Computed values

Task: estimate the SevenNet-l3i5 (machine-learned potential) result for Co$_2$Ru$_3$Re (Amm2) (remark: without LO-TO splitting).
Answer: highest optical phonon frequency at Γ 276 cm⁻¹

Q: What does DFT-PBEsol give for Ag$_3$Cu$_2$Sc$_3$ (P$\bar{6}$2m) (remark: without LO-TO splitting)?
A: The highest optical phonon frequency at Γ is 230 cm⁻¹.

Q: What does DFT-PBEsol give for NbPb$_2$BiO$_6$ (Amm2) (remark: without LO-TO splitting)?
A: The highest optical phonon frequency at Γ is 779 cm⁻¹.

Task: estimate the SevenNet-l3i5 (machine-learned potential) result for Ir$_3$Si$_4$ (C2/m) (remark: without LO-TO splitting).
Answer: highest optical phonon frequency at Γ 426 cm⁻¹

Q: What does SevenNet-l3i5 (machine-learned potential) give for ordered GeS$_{0.25}$Se$_{0.5}$Te$_{0.25}$ (P2/m) (remark: without LO-TO splitting)?
A: The highest optical phonon frequency at Γ is 189 cm⁻¹.

Q: What does MACE-MPA-0 (machine-learned potential) give for PtMnSi$_2$ (P2$_1$) (remark: without LO-TO splitting)?
A: The highest optical phonon frequency at Γ is 381 cm⁻¹.

Task: estimate the rVV10 result for C$_{16}$H$_6$S$_6$ (C2/c) (at 3 GPa) (remark: without LO-TO splitting).
Answer: highest optical phonon frequency at Γ 3186 cm⁻¹

Task: estimate the PET-MAD-S 1.6 (machine-learned potential) result for SrIn3 (Pm-3m) (remark: without LO-TO splitting).
Answer: highest optical phonon frequency at Γ 143 cm⁻¹

Q: What does PET-OMat-S (machine-learned potential) give for Fe$_3$MoB$_4$ (Pm) (remark: without LO-TO splitting)?
A: The highest optical phonon frequency at Γ is 771 cm⁻¹.

Task: estimate the DFT-HSE06 result for Bi$_3$CuRh$_4$La$_2$ (P$\bar{4}$m2) (remark: without LO-TO splitting).
Answer: highest optical phonon frequency at Γ 206 cm⁻¹

Task: estimate the HSE06+D3(BJ) result for Sc$_2$OS$_2$ (P4/nmm) (remark: without LO-TO splitting).
Answer: highest optical phonon frequency at Γ 625 cm⁻¹

Q: What does DFT-PBEsol give for Ga$_2$La (P6/mmm) (+1% uniaxial strain along [1-100]) (remark: without LO-TO splitting)?
A: The highest optical phonon frequency at Γ is 244 cm⁻¹.